With GGA-PBEsol, we obtain for Sc2In2Al3N7 in R3m (+3% biaxial strain in the (0001) plane, other dimensions held) a nearest-neighbor distance averaged over all atoms of 2.194 Å, a shortest center-to-vertex distance in the Al coordination polyhedron of 2.136 Å and a maximum first-shell bond length around aluminum of 2.172 Å.